First-principles data

Calculations on an ordered monolayer of the carboxylic acid C12H25NO2 (R-COOH → RCOO* + ½ H2, R = 11-aminoundecyl) on bare Pt(111) (5 molecules per nm², 1 per cell) with optB88-vdW on rev-vdW-DF2 geometries (remark: not checked against measurements) yield a reaction energy per molecule relative to the uncoated surface and gas-phase molecules (negative = favorable) of -1.65 eV. With r2SCAN ΔSCF on r2SCAN+rVV10 geometries, we obtain for an N atom (bonded to 2 C and Si; N-C 1.46 to 1.47 Å, N-Si 1.72 Å) of intact adsorbed SiH2(NEt2)2 on Ru(0001), with a full layer of H in fcc hollows (coverage 0.63 per nm²) (remark: not checked against measurements; at best metastable, as a reacted form is lower) a core-level N 1s binding-energy shift (relative to N bonded to 2 C and Si in gaseous SiH2(NEt2)2, after adding the adsorbate-free surface's work function) of -0.50 eV, an initial-state part of the N 1s shift (relative to N bonded to 2 C and Si in gaseous SiH2(NEt2)2, after adding the adsorbate-free surface's work function) of 1.35 eV and a final-state (screening) part of the N 1s shift (relative to N bonded to 2 C and Si in gaseous SiH2(NEt2)2, after adding the adsorbate-free surface's work function) of -1.85 eV. With r2SCAN on HSE06 geometries, we obtain for nitrogen at the oxygen position paired with an aluminum-site vacancy in theta-aluminum oxide [C2/m, no. 12] (charge -1, spin 1/2, on the Al site with 4 O at a mean 1.77 Å and the O site with 3 Al at a mean 1.79 Å, about C1 symmetry, nucleus: N with 1 O at 1.35 Å and 2 Al at 1.89 to 2.02 Å, part of the defect and with the most spin) (remark: this charge is never the stable one; in a test radical the isotropic part was over 25% off the all-electron value) an isotropic hyperfine parameter A_iso of ¹⁴N of 38.5 MHz and a dipolar hyperfine coupling T of ¹⁴N (A∥ = A_iso + 2T) of 31.5 MHz. With HSE06 on r2SCAN geometries, we obtain for a Ga atom (bonded to 4 O; 3.48 Å from the defect) at an O vacancy (charge +2; the missing O was bonded to 3 Ga; nearest metals Ga at 1.8 Å, Ga at 2.1 Å, Ga at 2.8 Å, In at 3.1 Å and Ga at 3.5 Å) in a-InGaO (In:Ga = 1:2) (remark: such values missed their lab check; a learned potential made the glass) a ⁷¹Ga C_Q of 20.7 MHz. Calculations on the reaction O-H* + Hf(NEtMe)4 → O-Hf(NEtMe)3* + HNEtMe (first ligand exchange) on (-111) surface of monoclinic HfO2, hydroxylated with 2.3 terminal and 2.3 bridging OH plus 2.3 H2O per nm² (1.31 nm² cell) with HSE06-D3(BJ)//r2SCAN+rVV10 (remark: not checked against measurements; includes a rearrangement of the surface; other bonds change too) yield an initial-state adsorption energy ΔE_ads (negative if energetically favourable) of -1.64 eV. With HSE06 on r2SCAN geometries, we obtain for C-site W impurity at the 30-degree Shockley partial dislocation in C (carbon) [Fd-3m, no. 227] (Burgers vector 1/6⟨112⟩, line along ⟨110⟩, glide plane (111), core structure: glide set, with its core atoms paired along the line, one defect per 10.1 Å of line) (remark: the same calculation in r2SCAN missed its lab check in Si) an E_b to the dislocation (E_b > 0 attractive), E_F at midgap, q_core = -2, q_bulk = 0 of 4.62 eV, a binding energy to the dislocation in charge state +2 (positive = attractive) of 4.25 eV, a binding energy to the dislocation in charge state +1 (positive = attractive) of 3.98 eV and a binding energy to the dislocation in charge state 0 (positive = attractive) of 3.46 eV. With r2SCAN ΔSCF on r2SCAN+rVV10 geometries, we obtain for a C atom (in C4H12NSi; bonded to 2 H, N and C; one of 2 alike) of the adsorbed product of the step SiH2(NEt2)2 → SiH2(NEt2)* + NEt2* on pristine TiN (100) facet (coverage 0.86 per nm²) (remark: not checked against measurements; the program warned about the relaxation's electronic state; the product may have lower forms; the hole is probably overscreened in this small cell) a core-level C 1s binding-energy shift (relative to C bonded to 2 H, N and C in gaseous SiH2(NEt2)2, after adding the adsorbate-free surface's work function) of -1.33 eV and a final-state (screening) part of the C 1s shift (relative to C bonded to 2 H, N and C in gaseous SiH2(NEt2)2, after adding the adsorbate-free surface's work function) of -1.73 eV. With DFT (r2SCAN), we obtain for a Ga atom (neighbours O at 1.84, 1.86, 1.87 and 1.94 Å; nearest metal Ga at 2.97 Å; 2.35 Å from the defect) at interstitial H (charge +1; as a hydroxyl; nearest metals Ga at 2.3 Å, Ga at 2.8 Å, Ga at 2.9 Å, Zn at 2.9 Å and Ga at 3.1 Å) in amorphous Ga-Zn oxide (Ga:Zn = 5:1) (remark: not checked against measurements; a learned potential made the glass; without the cell's charged background, about 0.2 eV higher per unit of positive charge; with the core hole its sign may differ) a Ga 1s binding energy shift without final-state effects, relative to the Ga average in the defect-free film of 0.46 eV and an initial-state chemical shift of the Ga 1s XPS binding energy from the same atom's defect-free value of 0.31 eV. With HSE06//r2SCAN+rVV10, we obtain for a single Os atom adsorbed on monolayer 1T-PtSe2 (remark: the same calculation in r2SCAN+rVV10 missed its lab check on barriers; the adatom is metastable, as it's lower once it enters or rearranges the surface; it may sink or react before it hops; may depend on the cell and k-mesh; functionals disagree on its spin) a hopping barrier along the easiest diffusion direction of 1.054 eV. With hybrid DFT (HSE06), we obtain for V_Ga near the HfO2/(110)-oriented GaAs interface (3.3 Å into the GaAs from interface 2, the lower (110) face of GaAs against HfO2, at a site bonded to 4 As) (remark: one site in one model; this method missed its lab check) a Fermi level position above the GaAs VBM where the stable charge state changes between -2 and -3 of 0.64 eV, a distance below the GaAs CBM of the Fermi level at which charge states -2 and -3 have equal formation energy of 0.60 eV, a (-2/-3) charge transition level above the VBM of amorphous HfO2 of 3.78 eV and a (-2/-3) charge transition level below the CBM of amorphous HfO2 of 1.77 eV. With r2SCAN ΔSCF on r2SCAN+rVV10 geometries, we obtain for a surface O atom (bonded to 3 La, and to Al of the adsorbate; 0.7 Å below the adsorbate-free surface's top heavy atom) beside the adsorbed product of the step O-H* + AlMe2Cl → O-AlMeCl* + CH4 on hydroxylated hexagonal La2O3(0001) surface at a coverage of 10.0 OH nm⁻² (coverage 0.83 per nm²) (remark: its lab check passed, but had no case like this; one of several forms of this termination; the surface is metastable, as it has a lower form; the substrate's O line converged slowly; the product may have lower forms; a little less sure, as it converged slowly) an E_B(O 1s) − E_B(substrate O 1s) of 0.82 eV and an O 1s core-level shift from the substrate line (final-state part only) of 0.63 eV. With optB88-vdW//rev-vdW-DF2, we obtain for the reaction SiH4* → SiH3* + H* on Si-terminated tetragonal MoSi2(112) precovered with 3.6 (Cp) per nm² (1.65 nm² cell) (remark: the same calculation in rev-vdW-DF2 missed its lab check on clean surfaces' barriers; the barrier may be too high, as the path starts above the reactants' lowest state; the layer rearranges into a higher form than its reference, and a lower one may exist; the search may have missed a lower arrangement of the layer; the clean surface's cell may differ in width; it binds differently on the clean surface) a ΔE_a,app (covered − clean), with gas-phase reference states of 0.55 eV. With HSE06 on r2SCAN+rVV10 geometries, we obtain for an α-In2Se3-type monolayer of GaInSSe2 (Se-Ga-S-In-Se from the bottom) (relaxed from a polar start, fourfold metal below and sixfold above) (remark: not checked against measurements) a VB edge position at Γ relative to E_vac on the upper side of -6.723 eV and a Γ-valley conduction band edge E_c relative to the vacuum level on the upper side of -5.444 eV. With PBEsol on HSE06 geometries, we obtain for C on O's site next to Si on Zr's site in monoclinic ZrO2 [P21/c] (charge +3, spin 1/2, on the O site with 3 Zr at a mean 2.09 Å, about C1 symmetry, nucleus: Si with 4 O at 1.71 to 1.84 Å and 1 C at 1.85 Å, part of the defect, 1.85 Å from the atom with the most spin) an atomic spin population (Voronoi partitioning) of 0.024 electrons. With r2SCAN+rVV10, we obtain for a C atom (in a molecule with no bond to the surface; bonded to 3 H and C; one of 2 alike) of intact adsorbed Hf(MeCp)2Me(OMe) on amorphous SiO2 with 4.1 Si-CH3 per nm² (coverage 0.69 per nm²) (remark: one small patch, and a learned potential made the glass) a Δz above the uppermost heavy atom of the adsorbate-free surface of 0.4 Å. Calculations on a Ga atom (bonded to 4 O at 1.83 to 1.89 Å) (the higher in coupling of 2 such) in a-GaZnO (Ga:Zn = 1:2) (defect-free, quenched sample 5) with HSE06 on r2SCAN geometries (remark: such values missed their lab check; a learned potential made the glass) yield a ⁷¹Ga C_Q of 14.8 MHz. With r2SCAN ΔSCF, we obtain for zirconium at the gallium position paired with a hydrogen interstitial defect in monoclinic gallium(III) oxide (charge 0, on the Ga site with 6 O at 1.94 to 2.07 Å, atom: O with 3 Ga at 1.87 to 1.88 Å, 2.3 Å from the defect) (remark: such values missed their lab check) an O 1s XPS chemical shift vs. the equivalent site in the defect-free crystal of -0.44 eV, an O 1s core-level binding energy shift relative to the average over O sites in the perfect crystal of -0.32 eV, an initial-state contribution to the O 1s core-level shift relative to the same site in the perfect crystal of -0.28 eV and a core-hole screening component of the oxygen 1s XPS chemical shift vs. the same crystallographic site in the defect-free crystal of -0.16 eV. Calculations on gallium at the hafnium position paired with yttrium at the zirconium position in ordered Hf0.5Zr0.5O2 [Pc, no. 7] (polar orthorhombic phase, Hf and Zr in alternate (001) planes, charge -1, spin 1/2, about C1 symmetry, nucleus: Y with 8 O at 2.13 to 3.05 Å, part of the defect, 2.42 Å from the atom with the most spin) with PBEsol on HSE06 geometries (remark: this charge is never the stable one) yield an atomic spin population (Voronoi partitioning) of -0.003 electrons. With DFT (r2SCAN), we obtain for Zr-doped InGaZnO4 (R3m, 4% of Zn sites, 4.9×10²⁰ cm⁻³) (crystal with Ga and Zn in separate layers, periodic array of neutral dopants, at the undoped r2SCAN lattice, no spin-orbit coupling) (remark: not checked against measurements) a Fermi level referenced to the CBM in the charged, jellium-compensated undoped cell with as many conduction electrons of 1.140 eV. With ωB97M-V/SMD//B3LYP-D4, we obtain for the aqueous cleavage of the Si-N bond of SiCl(OH)2-NHSiH3 (a cluster model of nitride with leftover Cl) by HF with H3PO4 (3 further explicit waters, etchant at 1 mol/L, its parts already together, associative path) (remark: this method missed its lab check) a Gibbs free energy change from the separated reactants to the fourth intermediate (an adduct) at 25 °C of -12.2 kJ mol⁻¹, a free-energy difference at 25 °C (fifth transition state, with Si–N cleavage, minus separated reactants) of 12.3 kJ mol⁻¹ and a relative Gibbs energy of the post-reaction complex (25 °C, separated reactants as zero) of -36.8 kJ mol⁻¹. Calculations on a V_Si(H)_2 complex in the near-interface region of Si2N2O on Si(001) (3.5 Å into the Si from interface 1) with HISS (remark: one site in one model; one charge is only metastable; includes a wider rearrangement of the stack; a broken-symmetry spin state; the same calculation in HSE06 missed its lab check) yield a thermodynamic charge-state transition energy (0/-1) from the top of the silicon valence band of 1.48 eV. With RPBE at r2SCAN's lattice, we obtain for arsenic on the gallium site paired with silicon at the gallium position in zinc-blende gallium arsenide (charge +1, Cs symmetry, local vibrational mode: the 2nd highest of 3) (remark: the cell may be too small) an ω_harm (64-site cell, 1 k-point) of 386 cm^-1. Calculations on the aqueous oxidation of the Al-Sb bond of AlCl2(H2O)-SbH2 (a cluster model of AlSb) by Br2 (3 further explicit waters, etchant at 1 mol/L, one-step oxidation) with r2SCAN-D4/SMD//B3LYP-D4 (remark: this method missed its lab check; no saddle was found, so a constrained structure stands in for it; includes the metal's uptake of water; the metal may hold too few waters) yield a Gibbs energy of the transition state relative to the separated reactants (Sb-Br forms, Al-Sb breaks and Br-Br breaks, 25 °C) of 11.7 kJ/mol. Calculations on ZrO2 (polar orthorhombic Pca2₁) doped with In on 6.25% of the cation sublattice and charge-balanced by vacancies on 1.56% of O sites (clamped to the polar phase's (001) plane at +2% biaxial strain, in its own lowest orientation, one quasi-random Zr30In2O63 cell) with r2SCAN+rVV10 (remark: not checked against measurements) yield a relative energy (polar Pca2_1 film = 0) of -13.0 meV per formula unit.